| crystal | system | theory | remark | result |
|---|---|---|---|---|
| amorphous Ge29S64Te7 | - | r2SCAN+rVV10 | a learned potential made the glass | harmonic heat capacity (500 K) 0.472 J/(g K); harmonic heat capacity (600 K) 0.478 J/(g K) |
| amorphous La2Si2O7 | interstitial Mg, mean over sites | hybrid DFT (HSE06) | this method failed its lab check; a learned potential made the glass | transition level above valence band (+2/+1) 4.74 eV; transition level below conduction band (+2/+1) 1.09 eV; transition level above valence band (+1/0) 4.44 eV; transition level below conduction band (+1/0) 1.40 eV; transition level above valence band (+2/0) 4.59 eV; transition level below conduction band (+2/0) 1.25 eV |
| amorphous C52H19O5Si24 (2.405 g/cc) | - | r2SCAN+rVV10 | a learned potential made the glass; this method failed its lab check; its conductivities tend to be low | Allen-Feldman thermal conductivity (100 K) 0.378 W/(m K); Allen-Feldman thermal conductivity (150 K) 0.585 W/(m K); Allen-Feldman thermal conductivity (200 K) 0.735 W/(m K); Allen-Feldman thermal conductivity (250 K) 0.844 W/(m K); Allen-Feldman thermal conductivity (400 K) 1.03 W/(m K); Allen-Feldman thermal conductivity (500 K) 1.09 W/(m K) |
| amorphous Ge13Sb5Se82 | - | r2SCAN+rVV10 | a learned potential made the glass; this method failed its lab check; its conductivities tend to be low | Allen-Feldman thermal conductivity at 300 K 0.131 W/(m K); thermal diffusivity at 300 K 0.102 mm²/s |
| amorphous Sn0.64Ga0.27Zn0.09O1.775 | - | r2SCAN+rVV10 | a learned potential made the glass | density 6.22 g/cm³ |
| amorphous B26Co64Ta10 | - | DFT (r2SCAN) | a learned potential made the glass | harmonic heat capacity (100 K) 0.181 J/(g K); harmonic heat capacity (150 K) 0.256 J/(g K); harmonic heat capacity (200 K) 0.304 J/(g K); harmonic heat capacity (250 K) 0.335 J/(g K); harmonic heat capacity (300 K) 0.356 J/(g K); harmonic heat capacity (400 K) 0.382 J/(g K) |
| amorphous Ta2O5 | In on Ta's site | hybrid DFT (HSE06) | this method failed its lab check; a learned potential made the glass | standard deviation over sites of the transition level above valence band (0/-1) 0.32 eV; standard deviation over sites of the transition level above valence band (-1/-2) 0.16 eV; standard deviation over sites of the transition level above valence band (-2/-3) 0.09 eV; standard deviation over sites of the transition level above valence band (-3/-4) 0.44 eV; standard deviation over sites of the transition level above valence band (0/-2) 0.19 eV; standard deviation over sites of the transition level above valence band (-2/-4) 0.20 eV |
| amorphous Ti51La30Ba12Zr7 oxide | - | DFT (r2SCAN) | a learned potential made the glass | static dielectric constant 22.171 |
| amorphous Ge32Se29Sn11Te28 | - | r2SCAN+rVV10 | a learned potential made the glass; its conductivities tend to be high | Cahill-Pohl minimum thermal conductivity at 300 K 0.30 W/(m K); Cahill-Pohl minimum thermal conductivity at high temperature 0.31 W/(m K); longitudinal speed of sound 2.53 km/s; transverse speed of sound 1.41 km/s |
| amorphous La0.4O0.6 | Mg interstitial defect | hybrid DFT (HSE06) | this method missed its lab check; a learned potential made the glass | standard deviation over sites of the vertical level above valence band (charge +1 to +2) 0.26 eV; standard deviation over sites of the vertical level above valence band (charge 0 to +1) 0.21 eV |
| amorphous Ti0.89Si0.11O2 | - | r2SCAN+rVV10 | a learned potential made the glass | Cahill-Pohl minimum thermal conductivity at 300 K 1.2 W/(m K); Cahill-Pohl minimum thermal conductivity at high temperature 1.4 W/(m K); longitudinal speed of sound 6.01 km/s; transverse speed of sound 3.37 km/s |
| amorphous Ge18Si12Te70 | - | r2SCAN+rVV10 | a learned potential made the glass; this method failed its lab check; its conductivities tend to be low | Allen-Feldman thermal conductivity at 300 K 0.121 W/(m K); thermal diffusivity at 300 K 0.108 mm²/s |